DFT results

According to r²SCAN+rVV10, one In atom on free-standing pristine monolayer h-BN, at 6% biaxial tension (at the saddle point for penetration through the sheet) has a d⊥ from the sheet mid-plane of 0.60 Å, an In Bader charge of 1.10 e, a μ_In (Hirshfeld) of 0.14 μB, a total magnetisation of 1 μB, a closest In–N distance of 2.11 Å and a closest In–B distance of 2.14 Å.
According to r²SCAN+rVV10, one Cl atom on free-standing monolayer h-BN with a six-atom hole (one ring) whose 6 rim atoms each carry one H (where it lands) has an absolute height relative to the sheet midplane of 1.59 Å, a Bader charge q on the Cl atom of -0.64 e, an on-site magnetic moment of Cl within the PAW radius of 0.11 μB, a minimum interatomic distance d_min between guest chlorine and the sheet's boron of 1.91 Å, a maximum atomic displacement Δr_max within the membrane of 0.64 Å and a total magnetization of 1 μB.
At the r²SCAN+rVV10 level, one Re atom on a free-standing trigonal-prismatic (1H) WS2 monolayer with two adjacent S top-bottom pairs missing (at the preferred binding site) (remark: at its deepest site the atom has taken the place of one W, which it pushed off) shows a d⊥ from the sheet mid-plane of 0.39 Å, a Re Bader charge of 0.08 e, a μ_Re (Hirshfeld) of 0.44 μB, a total magnetisation of 1 μB, a closest Re–S distance of 2.33 Å and a closest Re–W distance of 2.46 Å.
According to r²SCAN+rVV10, one Cu atom on free-standing monolayer 1H-WSe2 with a vacancy of one W and all its six Se neighbours (at its deepest site) has a d⊥ from the sheet mid-plane of 0.00 Å, a Cu Bader charge of -0.04 e, a μ_Cu (Hirshfeld) of 0.19 μB, a total magnetisation of 5 μB and a closest Cu–W distance of 2.82 Å.